First-principles data

pristine m-ZrO2(001), ordered monolayer of the sulfonic acid C8H18O3S (R-SO3H → RSO3* + H*, R = octyl, H* on a surface anion), 1-molecule cell, 3.73 molecules/nm² / rev-vdW-DF2 (remark: this kind of calculation missed its lab check; such changes were mostly too negative; the surface may rebuild to a lower form) / work function shift relative to the uncoated surface, from the vacuum potential step in the absence of band bending -0.97 eV
Sb_2 supported on Si(100)(2×1)-H, two H per dimer (one on each dimer atom), unreacted with the surface / r2SCAN+rVV10 (remark: this method missed its lab check; rests on an intact structure that is metastable against reacting with the surface) / relative energy of the upright or heaped isomer with respect to the flat-lying isomer -0.02 eV
HCOOH* → COOH* + H* on Cp-precovered Mo(321) (2.4 Cp/nm²), slab cell with a surface area of 1.67 nm² / harmonic transition-state theory on r2SCAN+rVV10//rev-vdW-DF2 (remark: the same calculation in rev-vdW-DF2 missed its lab check on clean surfaces' barriers; the layer has a lower arrangement that the search missed; the barrier may be far too high, as the path may not begin at the reactant's lowest pose; any barrier to entering the layer is left out) / log10 γ (reaction probability per gas-phase collision with the surface, no blocking by the layer, 300 °C) 0.0
oxygen interstitial near the heterointerface of an amorphous Al2O3 film on amorphous SiO2, depth 5.6 Å in amorphous SiO2 measured from interface 1, bonds to 1 O and 1 Si in the +1 charge state and to 2 Si in the -2 state / HSE06 hybrid DFT (remark: one site in one model; a metastable level; not converged with the cell's size; this method missed its lab check; includes rebonding) / unrelaxed trap level (-2 → -1, initial-state geometry) above the valence band top of amorphous Al2O3 1.11 eV / energy gained by relaxing the defect in charge state -1 from the geometry of charge state -2 1.90 eV / mass-weighted distortion ΔQ (-1/-2) 9.8 amu^½ Å
cubic Y2O3, complex formed by Zr substituting for Y and Ca substituting for Y, ground-state structure at each charge state q / DD-r2SCAN (remark: the supercell may bias an open shell's anisotropy; not checked against measurements) / biaxial strain coefficient of the defect formation energy ((001) plane, tensile positive), lowest value over all orientations, charge state -1, Fermi energy at the valence-band edge 11 meV/% / max. slope of formation energy vs. (001) biaxial tensile strain across orientational variants of the defect, q = -1, EF = VBM 41 meV/% / lowest slope of formation energy vs. tensile strain among defect orientations, uniaxial stress along [110], charge -1, Fermi level at the valence band maximum -14 meV/% / maximum strain derivative of the defect formation energy over orientations, uniaxial tension along [110], charge state -1, Fermi level at the VBM 30 meV/%
AlH(CH3)2* → AlH(CH3)* + CH3* over Al3Sc(111) terminated by Al and Sc, Cl precoverage 8.6 nm⁻², slab cell with a surface area of 1.16 nm² / r2SCAN+rVV10//rev-vdW-DF2 (remark: the same calculation in rev-vdW-DF2 missed its lab check on clean surfaces' barriers) / activation barrier relative to the adsorbed reactant 1.14 eV
pristine (010) face of beta-Ga2O3, band of the symmetric Si-C stretch of CH3 bonded to Si (one mode per cell) at the reacting site after the step SiMe3(NMe2) → SiMe3* + NMe2*, 1.4 nm² per periodic cell / rev-vdW-DF2 (remark: the product may have lower forms) / average bond length for the stretching mode 1.878 Å
GaAs(110), with one OH on each top Ga and one H on each top As, band of the rock of CH3 bonded to Si (mixed with the antisymmetric Si-C stretch of CH3 bonded to Si; the 2nd highest in wavenumber of 3 such; 2 modes per cell) at the reacting site after the step O-H* + SiMe3(NMe2) → O-SiMe3* + HNMe2, 1.4 nm² cell / r2SCAN+rVV10 (remark: not checked against measurements; the product may have lower forms) / per-cell infrared absorption intensity for light polarized normal to the surface 0.0 km/mol
decomposition of Mo(N(CH3)2)3* to Mo(N(CH3)2)2* and N(CH3)2* on the silicon-terminated (110) surface of Mo5Si3 / harmonic transition-state theory on r2SCAN+rVV10//rev-vdW-DF2 (remark: the same calculation in rev-vdW-DF2 missed its lab check on barriers) / log10 kf(200 °C) in s⁻¹ 11.8 / log10 kf(300 °C) in s⁻¹ 11.9 / log10 kf(400 °C) in s⁻¹ 12.0 / log₁₀(k_−1/s⁻¹), reverse step, per site with θ = 1 for each reacting adsorbate, T = 300 °C 0.6
the reaction CCHCHCHC* → CHCHCHC* + C* on Mo/Si-terminated tetragonal MoSi2(110) / harmonic transition-state theory on optB88-vdW//rev-vdW-DF2 (remark: the same calculation in rev-vdW-DF2 missed its lab check on barriers) / log10 kf(200 °C) in s⁻¹ 1.7 / log10 kf(300 °C) in s⁻¹ 3.8 / log10 kf(400 °C) in s⁻¹ 5.2 / log₁₀(k_−1/s⁻¹), reverse step, per site with θ = 1 for each reacting adsorbate, T = 300 °C 4.2
bare bixbyite In2O3(111), surface In atom (bonded to 5 O, and to F of the adsorbate; 0.8 Å below the adsorbate-free surface's top heavy atom; one of 2 alike) beside reacted HF (split into F (on In) and H (on O)), coverage 0.56 per nm² / r2SCAN ΔSCF on r2SCAN+rVV10 geometries (remark: its lab check passed, but had no case like this; its calibration, in a metal, may not carry over; other products may be lower) / In 3d5/2 core-level binding energy (CLBE, from the surface's pre-adsorption vacuum level, aligned to one measured peak) 449.58 eV
hydroxylated α-Al2O3(1-102), with 4.1 terminal OH and 4.1 bridging OH per nm², band of the rock of CH3 bonded to Si (mixed with the antisymmetric Si-C stretch of CH3 bonded to Si; the 3rd highest in wavenumber of 3 such; 2 modes per cell) at the reacting site after the step O-H* + SiMe3(NMe2) → O-SiMe3* + HNMe2, 1.2 nm² cell / r2SCAN+rVV10 (remark: not checked against measurements; the product may have lower forms) / per-cell infrared absorption intensity for light polarized normal to the surface 0.1 km/mol
bare Ru(0001) surface, band of the rock of CH3 bonded to C (mixed with the C-C stretch of CH3 bonded to C; the 3rd highest in wavenumber of 5 such; 4 modes per cell) at the reacting site after the step SiH3(NiPr2) → SiH3* + NiPr2*, 1.0 nm² per periodic cell / rev-vdW-DF2 (remark: such values missed their lab check in r2SCAN+rVV10; the product may have lower forms) / harmonic vibrational frequency (intensity-weighted average) 884 cm^-1
reaction Ir(EtCp)(chd)* → Ir(chd)* + (EtCp)* on Ir(211) precovered with 7.7 NH per nm², 1.82 nm² cell, chd: 1,3-cyclohexadiene / harmonic transition-state theory on RPBE//rev-vdW-DF2 (remark: may be too fast, as any rise to the separated fragments isn't counted) / log10 γ (reaction probability per gas-phase collision with the surface, no blocking by the layer, 300 °C) -28.5
pristine Cu(111), C atom (bonded to 3 H and N; one of 4 alike) of intact adsorbed SiH2(NMe2)2, adsorbate coverage of 1.14 per nm² / RPBE ΔSCF on r2SCAN+rVV10 geometries (remark: not checked against measurements; the hole is probably overscreened in this small cell) / core-level C 1s binding-energy shift (relative to C bonded to 3 H and N in gaseous SiH2(NMe2)2, after adding the adsorbate-free surface's work function) -0.60 eV
scission of surface-bound SiI3CH3 into surface-bound CH3 and SiI3 on the Si/Ti termination of Ti5Si3(0001) / harmonic transition-state theory on optB88-vdW//rev-vdW-DF2 (remark: the same calculation in rev-vdW-DF2 missed its lab check on barriers; the program warned about an electronic state; it probably has a faster way to split; only an estimate, as no saddle converged; further bonds break past the saddle) / log10 kf(200 °C) in s⁻¹ 9.6 / log10 kf(300 °C) in s⁻¹ 10.4 / log10 kf(400 °C) in s⁻¹ 10.9 / log₁₀(k_−1/s⁻¹), reverse step, per site with θ = 1 for each reacting adsorbate, T = 300 °C -10.0 / log10 of the reactive uptake coefficient per gas-surface collision at T = 300 °C 0.0
AlRh (Pm-3m), Sn substituting for Al / PBEsol on r2SCAN geometries (remark: not checked against measurements) / defect formation energy of dissolved Sn, chemical potentials fixed by bulk Sn and bulk Al 2.20 eV
CH3C(CH2)CH3(ads) → CH3C(CH)CH3(ads) + H(ads) on the Ni(111) surface / r2SCAN+rVV10//rev-vdW-DF2 (remark: the same calculation in rev-vdW-DF2 missed its lab check) / activation barrier relative to the adsorbed reactant 0.61 eV / TS energy vs. gas-phase reactant -0.73 eV
hexagonal La2O3 (P-3m1), C on O's site, net spin 0 μB at charge +6 and 1 μB at charge +5, in a metastable form at charge +6 / r2SCAN meta-GGA (remark: one charge is never the lowest (negative U); an unsure charge correction; the host also self-traps holes; such energies were too low in their lab check) / vertical photoionization energy for hole emission from charge state +6 3.44 eV
amorphous multicomponent oxide with In, Ga and Zn cations in a mole ratio of 3:1:1, O atom (bonded to 2 In and 1 Ga; 3.72 Å from the defect) at an O vacancy holding two H (charge 0; as two H on metals; the missing O was bonded to 3 In and 1 Zn; nearest metals In at 2.1 Å, In at 2.1 Å, Zn at 2.3 Å, In at 2.5 Å and Zn at 2.9 Å) / LAK on r2SCAN geometries (remark: such values missed their lab check; a learned potential made the glass) / ¹⁷O quadrupole coupling constant (C_Q) 5.66 MHz
hydroxylated rutile SnO2(110), 4.7 OH_t and 4.7 OH_b per nm², O atom (in CHO2; bonded to C, and to Sn of the surface) of the adsorbed product of the step OH* + HCOOH → O2CH* + H2O, adsorbate coverage of 0.78 per nm² / r2SCAN+rVV10 (remark: the product may have lower forms) / oxygen–carbon bond length 1.29 Å / O(adsorbate)-Sn(surface) bond distance 2.08 Å / perpendicular height above the outermost heavy atom of the adsorbate-free substrate 0.1 Å
ferroelectric orthorhombic HfO2, complex formed by a vacancy on the O sublattice and Ti substituting for Hf, charge -1, spin 1/2, on the O site with 4 Hf at a mean 2.18 Å, about C1 symmetry, nucleus: Ti with 6 O at 1.99 to 2.56 Å, part of the defect and with the most spin / r2SCAN on HSE06 geometries (remark: transition-metal guests' couplings missed their lab check; the electron may be partly the host's own; the orbital term is left out, and may be large; in a test radical the isotropic part was over 25% off the all-electron value) / axial component of the ⁴⁷Ti hyperfine tensor, (A∥ − a_iso)/2 13.3 MHz
α-GaN, complex formed by a vacancy on the Ga sublattice and In substituting for Ga, charge 0, spin 3/2, about Cs symmetry, nucleus: Ga with 4 N at 1.92 to 1.95 Å, 5.2 Å from the atom with the most spin, mean of 2 alike / DD-PBE0 on HSE06 geometries (remark: the isotropic part lacks core polarization) / isotropic hyperfine parameter a(⁶⁹Ga) -31.1 MHz / axial hyperfine coupling constant b of ⁶⁹Ga (with A∥ = a + 2b) 0.24 MHz
pristine W(110), O atom (bonded to 3 W of the surface) of the adsorbed product of the step OH* → O* + H* (earlier: OH is adsorbed alone), adsorbate coverage of 0.88 per nm² / r2SCAN ΔSCF on r2SCAN+rVV10 geometries (remark: not checked against measurements; the product may have lower forms) / shift in O 1s core ionisation energy (binding energy plus adsorbate-free surface work function) relative to oxygen attached to 2 H in H2O gas -4.50 eV / O 1s binding-energy shift excluding final-state relaxation, with the pre-adsorption surface work function added (reference: O bonded to 2 H in gas-phase H2O) 1.45 eV / final-state (FS) term of the O 1s CLS (ref. O bound to 2 H in H2O gas, adsorbate-free surface WF added) -5.95 eV